We ran DFT-PBEsol on Cd2Zn4S2TeSe3 in C2 (remark: without LO-TO splitting) and found that its highest-frequency Γ mode without LO–TO splitting is 287 cm-1.
We ran r2SCAN+D3(BJ) on Zn3InAlS6 in R3m and found that its atomic volume is 20.0 A^3/atom.
When Mg2NiCu3 in R-3m is calculated with WC, the average DOS within approximately ±0.2 eV of the Fermi level is 0.354 states/eV per atom.
We ran DFT-r2SCAN on Ca4N2ClI in P-6m2 (at 2 GPa) and found that its min. optical phonon freq. at Γ (imag. as negative) is 69.31 cm-1.
When Ge3Se4O2 in P1 is calculated with DFT-r2SCAN, the lattice parameter a is 5.947 Å, the unit-cell parameter b is 6.019 Å, the unit-cell parameter c is 6.756 Å, the theoretical density is 4.488 g/cc, the average nearest-neighbor distance ⟨dNN⟩ is 2.040 Å and the shortest Ge–X distance (X in the first shell) is 1.770 Å.
When trigonal ordered In0.75Al0.25P0.5Sb0.5 in P3m1 is calculated with DFT-r2SCAN, the theoretical density is 4.879 g/cc, the average nearest-neighbor distance ⟨dNN⟩ is 2.591 Å, the lattice parameter a is 4.312 Å, the unit-cell parameter c is 14.31 Å and the In-site bond length averaged over the 4 nearest neighbours is 2.708 Å.
When HP-Bi2O3 in P31c is calculated with DFT-PBEsol, the static k value is 48.9. Measurements on Bi2O3 (P21/c) find a static permittivity of 18.2 (298 K, at 2 MHz).
When rhombohedral Sr3VPO8 in R3m (5 GPa) is calculated with DFT-HSE06, the atomic volume is 12.8 A^3/atom.
When L10 NbIr ((110) biaxial strain, ε = -0.8%) is calculated with N12, the average DOS within approximately ±0.2 eV of the Fermi level is 0.804 states/eV per atom, the Fermi velocity averaged over the Fermi surface is 6.120 10⁵ m/s, the E(ε) − E(0) is 2.273 meV per atom and the direction-averaged in-plane stress σip (positive for tension) is -2.462 GPa.
We ran DFT (LDA) on tetragonal YTiCu2 in P4/mmm and found that its total magnetic moment per atom is 0.00 μ_B/atom.
We ran DFT-HSE06 on orthorhombic ordered Cd0.75Zn0.25Te0.5S0.5 in Pmm2 and found that its calculated energy gap is 1.37 eV.
We ran DFT-PBEsol on monoclinic MgCdHgSe3 in Cm and found that its K0 is 50 GPa.